DFT (PBEsol) predicts that Ga2PSb in R3m (at 8 GPa) has a DOS within ~0.2 eV of EF of 0.037 states/eV per atom.